Simulation summary

| compound | symmetry | case | method | result |
|---|---|---|---|---|
| Ga4AlAs5 | Cm | -1% uniaxial strain along [010] | GFN1-xTB (tight binding) | energy relative to the unstrained cell 0.566 meV/atom; uniaxial stress, positive in tension -0.785 GPa |
| WTiMoS6 | - | 2D slab, +1% in-plane uniaxial strain perpendicular to the shortest lattice vector, other dimensions fixed | PW91 | ionization potential 6.20 eV |
| YSc4In3N8 | Pm | biaxial ε∥ = +2%, (001) plane | PBEsol | mean electron effective mass 0.35 electron masses |
| Cu2CdPbO4 | P4mm | - | LDA | calculated band gap 0.00 eV |